Crystal  Space group  System  Functional  Remark  Result
ordered W0.5Mo0.5S2  -  isolated sheet, both in-plane lattice constants changed by +1%  SevenNet-l3i5 (machine-learned potential)  -  energy difference ΔE with respect to the unstrained lattice 2.971 meV atom⁻¹; mean in-plane stress (σxx + σyy)/2 (negative in compression) 1.588 N/m
GaAlNP  Pmm2  under uniaxial strain of -1% in the [100] direction  TPSS  doubtful: it includes the strain energy of another functional's geometry  energy difference ΔE with respect to the unstrained lattice 0.392 meV atom⁻¹
Y3Sc2AlN6  Cm  +1.6% biaxial strain in the (100) plane  DFT (PBEsol)  -  energy difference ΔE with respect to the unstrained lattice 7.074 meV atom⁻¹; mean in-plane stress (negative in compression) 5.632 GPa
β-SnSe  -  ε_biax = -1% in the (010) plane  DFT (LDA)  -  energy difference ΔE with respect to the unstrained lattice 1.981 meV atom⁻¹; mean in-plane stress (negative in compression) -1.318 GPa
TiSiN2O  Cc  +1.2% biaxial strain in the (001) plane  DFT (PBEsol)  -  energy difference ΔE with respect to the unstrained lattice 2.677 meV atom⁻¹; mean in-plane stress (negative in compression) 2.546 GPa
MnP-type NiSi  Pnma  under uniaxial strain of +1.2% in the [001] direction  GFN1-xTB (tight binding)  doubtful: it relaxed to a cell whose proportions differ from the given one's by over 8%  energy difference ΔE with respect to the unstrained lattice 0.683 meV atom⁻¹; uniaxial stress (+ tensile, − compressive) 0.817 GPa
In2AlN3  Cmc2_1  ε_biax = +2.25% in the (100) plane, all other strains zero  SevenNet-0 (machine-learned potential)  -  energy difference ΔE with respect to the unstrained lattice 15.05 meV atom⁻¹; mean in-plane stress (negative in compression) 7.202 GPa
Ti3Ta3C4Si2  P3m1  ε_biax = +1.6% in the (0001) plane  PET-OMat-S (machine-learned potential)  -  energy difference ΔE with respect to the unstrained lattice 6.688 meV atom⁻¹; mean in-plane stress (negative in compression) 5.179 GPa
W2MoSi6  C222  ε_biax = +2.4% in the (100) plane, all other strains zero  DFT (PBE)  -  energy difference ΔE with respect to the unstrained lattice 24.91 meV atom⁻¹; mean in-plane stress (negative in compression) 11.58 GPa
BaSr2Nb3O9  P4/mmm  ε_biax = -0.75% in the (001) plane  PET-MAD-S 1.6 (machine-learned potential)  -  energy difference ΔE with respect to the unstrained lattice 1.836 meV atom⁻¹; mean in-plane stress (negative in compression) -3.011 GPa
Zr2GeSiO8  I-4  -1.2% uniaxial strain along [110]  PW91  -  energy difference ΔE with respect to the unstrained lattice 1.313 meV atom⁻¹; uniaxial stress (+ tensile, − compressive) -3.404 GPa
ordered Si0.5Ge0.5  P3m1  under uniaxial strain of +2.4% in the [11-20] direction  DFT (PBE)  -  energy difference ΔE with respect to the unstrained lattice 5.340 meV atom⁻¹; uniaxial stress (+ tensile, − compressive) 3.183 GPa
ordered In0.75Ga0.25N  Pm  [001]–[010] shear strain: +1.5%  DFT (PBEsol)  -  energy difference ΔE with respect to the unstrained lattice 0.623 meV atom⁻¹; shear stress τ 0.906 GPa
BaAg5  P6/mmm  ε_biax = +1.6% in the (0001) plane  PET-OMat-S (machine-learned potential)  -  energy difference ΔE with respect to the unstrained lattice 2.233 meV atom⁻¹; mean in-plane stress (negative in compression) 0.916 GPa
cubic BaSnO3  -  +1% [111] uniaxial strain, lateral dimensions fixed  rigid-ion Morse (force field)  -  energy difference ΔE with respect to the unstrained lattice 1.224 meV atom⁻¹; uniaxial stress (+ tensile, − compressive) 2.771 GPa
Zn2HfSnO6  R3  under uniaxial strain of -1% in the [0001] direction  SevenNet-l3i5 (machine-learned potential)  -  energy difference ΔE with respect to the unstrained lattice 0.613 meV atom⁻¹; uniaxial stress (+ tensile, − compressive) -1.651 GPa
BaPbZr2O6  P4/mmm  ε_biax = +1% in the (001) plane, all other strains zero  PET-OMAD-S (machine-learned potential)  -  energy difference ΔE with respect to the unstrained lattice 3.384 meV atom⁻¹; mean in-plane stress (negative in compression) 3.661 GPa
Mg2Zn3O5  Cm  +0.5% uniaxial strain along [100]  rigid-ion Morse (force field)  -  energy difference ΔE with respect to the unstrained lattice 0.130 meV atom⁻¹; uniaxial stress (+ tensile, − compressive) 0.707 GPa
In4AsN3  P-43m  +1.5% uniaxial strain along [111]  DFT (PBE)  -  energy difference ΔE with respect to the unstrained lattice 1.451 meV atom⁻¹; uniaxial stress (+ tensile, − compressive) 1.875 GPa
ZnAl2O4 spinel  -  ε_biax = -1.2% in the (001) plane  DFT (PBEsol)  -  energy difference ΔE with respect to the unstrained lattice 2.541 meV atom⁻¹; mean in-plane stress (negative in compression) -3.442 GPa
tetragonal PbTiO3  -  ε_biax = +3.6% in the (100) plane  DFT (PBE)  doubtful: it includes the strain energy of another functional's geometry  energy difference ΔE with respect to the unstrained lattice -4.021 meV atom⁻¹
TiTaWMo  Cmm2  ε_biax = +1.6% in the (010) plane, all other strains zero  PET-OMAD-S (machine-learned potential)  -  energy difference ΔE with respect to the unstrained lattice 10.65 meV atom⁻¹; mean in-plane stress (negative in compression) 6.464 GPa
wurtzite BN  -  ε_biax = -2% in the (10-10) plane  PET-OMAD-S (machine-learned potential)  -  energy difference ΔE with respect to the unstrained lattice 14.95 meV atom⁻¹; mean in-plane stress (negative in compression) -21.25 GPa
Ag2S  Cmcm  under uniaxial strain of +1.5% in the [100] direction  DFT (PBEsol)  -  energy difference ΔE with respect to the unstrained lattice 0.711 meV atom⁻¹; uniaxial stress (+ tensile, − compressive) 0.779 GPa
Cd2ZnSeTe2  P3m1  ε_biax = +1.6% in the (10-10) plane  Stillinger-Weber (force field)  -  energy difference ΔE with respect to the unstrained lattice 3.934 meV atom⁻¹; mean in-plane stress (negative in compression) 1.310 GPa
Li2WO4  Fd-3m  +2.4% biaxial strain in the (001) plane, other dimensions held  DFT (PBEsol)  -  energy difference ΔE with respect to the unstrained lattice 4.674 meV atom⁻¹; mean in-plane stress (negative in compression) 3.205 GPa
Cs2LiInCl6  R-3m  ε_biax = +0.8% in the (0001) plane  PET-OMAD-S+D3(BJ) (machine-learned potential)  -  energy difference ΔE with respect to the unstrained lattice 0.489 meV atom⁻¹; mean in-plane stress (negative in compression) 0.372 GPa
PtNi3Si4  Cmc2_1  under uniaxial strain of +0.8% in the [010] direction  PET-OMAD-S (machine-learned potential)  -  energy difference ΔE with respect to the unstrained lattice 0.339 meV atom⁻¹; uniaxial stress (+ tensile, − compressive) 1.097 GPa
1T-TiS2  P-3m1  +2% biaxial strain in the (0001) plane  GFN1-xTB (tight binding)  doubtful: it relaxed to a cell whose proportions differ from the given one's by over 8%  energy difference ΔE with respect to the unstrained lattice 5.370 meV atom⁻¹; mean in-plane stress (negative in compression) 2.412 GPa
TiSiO4  C2  +2% biaxial strain in the (010) plane, other dimensions held  rigid-ion Morse (force field)  -  energy difference ΔE with respect to the unstrained lattice 2.156 meV atom⁻¹; mean in-plane stress (negative in compression) 1.267 GPa
NaY2ScS4  C2/m  under uniaxial strain of -3% in the [010] direction  DFT (PBE)  -  energy difference ΔE with respect to the unstrained lattice 6.329 meV atom⁻¹; uniaxial stress (+ tensile, − compressive) -3.264 GPa
CdFeTe2  P-4m2  ε_biax = +1% in the (001) plane  MACE-MPA-0 (machine-learned potential)  -  energy difference ΔE with respect to the unstrained lattice 0.863 meV atom⁻¹; mean in-plane stress (negative in compression) 0.432 GPa